Calculations on a pair made of Ca substituting for Al and a vacant Al site in alpha-Al2O3 (space group #167) (charge -3, spin 1/2, about C1 symmetry, nucleus: Al with 6 O at 1.83 to 1.98 Å, 1.83 Å from the atom with the most spin) with PBEsol on HSE06 geometries yield a ²⁷Al quadrupolar coupling constant of -5.65 MHz and a local spin population from Voronoi analysis of -0.004 electrons.
Calculations on Mg on Al's site next to Zr on Al's site in wurtzite AlN (space group P63mc) (charge -1, spin 1/2, about Cs symmetry, nucleus: Al with 4 N at 1.83 to 1.90 Å, 3.13 Å from the atom with the most spin, mean of 2 alike) with PBEsol on HSE06 geometries yield a ²⁷Al quadrupolar coupling constant of 3.49 MHz and a local spin population from Voronoi analysis of 0.009 electrons.
Calculations on a pair made of Al substituting for B and a vacant N site in h-BN (space group #194) (at the measured lattice, charge 0, spin 1/2, about C2 symmetry, nucleus: Al with 2 N at 1.79 Å, part of the defect, 2.19 Å from the atom with the most spin) with PBEsol on HSE06 geometries yield a ²⁷Al quadrupolar coupling constant of 32.2 MHz and a local spin population from Voronoi analysis of 0.136 electrons.
Calculations on a pair made of Al substituting for La and Sr substituting for La in hexagonal La2O3 (space group #164) (charge 0, spin 1/2, about C1 symmetry, nucleus: Al with 4 O at 1.79 to 1.81 Å, part of the defect, 3.36 Å from the atom with the most spin) with DD-PBE0 on HSE06 geometries (remark: a lower, rearranged state exists) yield a ²⁷Al quadrupolar coupling constant of 6.34 MHz and a local spin population from Voronoi analysis of -0.003 electrons.
With DD-PBE0 on HSE06 geometries, we obtain for a pair made of Al substituting for In and Mo substituting for In in cubic In2O3 (charge +1, spin 1, on the In site with 6 O at a mean 2.18 Å and the In site with 6 O at a mean 2.19 Å, about C1 symmetry, nucleus: Al with 6 O at 1.94 to 2.15 Å, part of the defect, 3.3 Å from the atom with the most spin) a ²⁷Al quadrupolar coupling constant of 4.92 MHz and a local spin population from Voronoi analysis of 0.006 electrons.
Calculations on a pair made of Al substituting for Ga and Li substituting for Ga in monoclinic Ga2O3 (charge +1, spin 3/2, on the Ga site with 4 O at a mean 1.84 Å and the Ga site with 6 O at a mean 2.00 Å, about C1 symmetry, nucleus: Al with 6 O at 1.87 to 2.02 Å, part of the defect, 1.94 Å from the atom with the most spin) with DD-PBE0 on HSE06 geometries (remark: the ground state is unsure; the sign means little, as η is near 1) yield a ²⁷Al quadrupolar coupling constant of 3.25 MHz.
With DD-PBE0 on HSE06 geometries, we obtain for a pair made of Al substituting for Zr and N substituting for O in m-ZrO2 (charge +3, spin 1/2, on the O site with 3 Zr at a mean 2.09 Å, about C1 symmetry, nucleus: Al with 4 O at 1.81 to 1.89 Å and 1 N at 1.92 Å, part of the defect, 1.92 Å from the atom with the most spin) a ²⁷Al quadrupolar coupling constant of 11.1 MHz and a local spin population from Voronoi analysis of 0.011 electrons.
Calculations on a pair made of Al substituting for Si and a vacant O site in zircon-type ZrSiO4 (charge +2, spin 1/2, about C1 symmetry, nucleus: Al with 4 O at 1.69 to 1.85 Å, part of the defect, 2.83 Å from the atom with the most spin) with DD-PBE0 on HSE06 geometries yield a ²⁷Al quadrupolar coupling constant of -18.8 MHz and a local spin population from Voronoi analysis of -0.001 electrons.